Al4As2O9 [Pbam]; hybrid DFT (HSE06); high-frequency dielectric constant 3.28; refractive index 1.81; birefringence 0.038; electronic zero-frequency reflectivity R(0) 0.083; αe 17.4 Å³ per formula unit
Ba2SrB6O12 [R-3c]; DFT (r2SCAN); high-frequency dielectric constant 2.67; ionic contribution to the dielectric constant 4.20; refractive index 1.63; birefringence 0.122; electronic zero-frequency reflectivity R(0) 0.058; αe 23.7 Å³ per formula unit
PbC10N2H8Br2 [C2/m, No. 12]; hybrid DFT (HSE06); high-frequency dielectric constant 3.36; refractive index 1.83; birefringence 0.224; electronic zero-frequency reflectivity R(0) 0.086; αe 32.3 Å³ per formula unit
hexagonal CsMgPO4·6H2O; r2SCAN and r2SCAN+rVV10 (remark: has imaginary modes); high-frequency dielectric constant 2.30; ionic contribution to the dielectric constant 4.49; refractive index 1.52; birefringence 0.011; electronic zero-frequency reflectivity R(0) 0.042; αe 17.4 Å³ per formula unit
RbCuO [I4/mmm, No. 139]; hybrid DFT (HSE06); high-frequency dielectric constant 3.20; refractive index 1.79; birefringence 0.128; electronic zero-frequency reflectivity R(0) 0.080; αe 6.61 Å³ per formula unit
Y2Se3 [Fddd]; r2SCAN and r2SCAN+rVV10; high-frequency dielectric constant 6.32; ionic contribution to the dielectric constant 8.42; refractive index 2.51; birefringence 0.044; electronic zero-frequency reflectivity R(0) 0.186; αe 21.8 Å³ per formula unit
Sn4OF6 [P212121]; hybrid DFT (HSE06); high-frequency dielectric constant 3.32; refractive index 1.82; birefringence 0.014; electronic zero-frequency reflectivity R(0) 0.085; αe 22.4 Å³ per formula unit
NaCaMn2(HPO4)2(PO4) [C2/c, No. 15]; r2SCAN+U and HSE06; high-frequency dielectric constant 2.67; ionic contribution to the dielectric constant 5.64; refractive index 1.63; birefringence 0.041; electronic zero-frequency reflectivity R(0) 0.058; αe 20.2 Å³ per formula unit
Zn(OH)F [Pnma, No. 62]; DFT (r2SCAN); high-frequency dielectric constant 2.74; ionic contribution to the dielectric constant 5.14; refractive index 1.66; birefringence 0.049; electronic zero-frequency reflectivity R(0) 0.061; αe 3.27 Å³ per formula unit
Sr2Ir(OH)8 [P21/c, No. 14]; hybrid DFT (HSE06); high-frequency dielectric constant 3.02; refractive index 1.74; birefringence 0.030; electronic zero-frequency reflectivity R(0) 0.073; αe 17.4 Å³ per formula unit
SrAgSeF [P4/nmm, No. 129]; hybrid DFT (HSE06); high-frequency dielectric constant 4.93; refractive index 2.22; birefringence 0.246; electronic zero-frequency reflectivity R(0) 0.144; αe 10.9 Å³ per formula unit
TmAl3C3 [P63/mmc, No. 194]; hybrid DFT (HSE06); high-frequency dielectric constant 9.07; refractive index 3.01; birefringence 0.160; electronic zero-frequency reflectivity R(0) 0.251; αe 14.9 Å³ per formula unit
Bi4GeS7 [P-3m1]; r2SCAN and r2SCAN+rVV10 (remark: has imaginary modes); high-frequency dielectric constant 13.1; refractive index 3.62; birefringence 0.913; electronic zero-frequency reflectivity R(0) 0.322; αe 57.5 Å³ per formula unit; highest polar LO phonon frequency 271 cm-1
MgCdTe2 [P3m1]; hybrid DFT (HSE06); high-frequency dielectric constant 7.55; refractive index 2.75; birefringence 0.123; electronic zero-frequency reflectivity R(0) 0.217; αe 20.2 Å³ per formula unit
Hf2Pt2GaSb [I-42d]; DFT (r2SCAN); high-frequency dielectric constant 15.4; ionic contribution to the dielectric constant 3.93; refractive index 3.92; birefringence 0.010; electronic zero-frequency reflectivity R(0) 0.352; αe 24.2 Å³ per formula unit
SnGeO3 [R-3, No. 148]; DFT (r2SCAN); high-frequency dielectric constant 3.88; ionic contribution to the dielectric constant 12.5; refractive index 1.97; birefringence 0.011; electronic zero-frequency reflectivity R(0) 0.107; αe 9.76 Å³ per formula unit